DFT results

crystal, symmetry, system, theory, remark, result
BN, F-43m, "Be on B's site next to Be on B's site, charge 0", r²SCAN, the ground state's spin is unsure, Bader charge of B (one atom 3.4 Å from the defect's centre) 2.20 e
"NiSi(010) (clean surface, Pnma indexing, b = shortest axis)", -, "B atom (bonded to 3 H, and to Si and 2 Ni of the surface) of intact adsorbed BH3, adsorption density 0.89 nm⁻²", r²SCAN on r²SCAN+rVV10 geometries, "the thin slab distorts; the surface is metastable, as it has a lower form", "Bader charge of B (ground state) 1.07 e; Bader charge of B (with the core hole, counting its charge) -0.62 e; adsorbate's gain of Bader electrons with the core hole (which overstates the charge transfer) 0.91"
substitutional boron on an titanium site in a-TiSi, -, averaged over sites, r²SCAN, a learned potential made the glass, Bader charge of B -1.52 e; Bader volume of B 14.3 Å³; magnetic moment of B 0 μB; distance from B to its nearest atom 2.08 Å
Ta2N, P-31m, "interstitial B atom, other low-energy B position, neighbour shell 6 Ta/1 N, with host N displaced from ideal sites, 2.09 Å from the nearest ideal Ta site", r²SCAN, -, Bader charge of B -1.65 e; Bader volume of B 10.5 Å³
wurtzite GaN, P63mc, "complex formed by B substituting for Ga and an interstitial Be atom, charge 0, atom: B with 3 N at 1.44 to 1.52 Å and 1 Be at 2.00 Å, part of the defect", r²SCAN, -, Bader charge of B (ground state) 2.14 e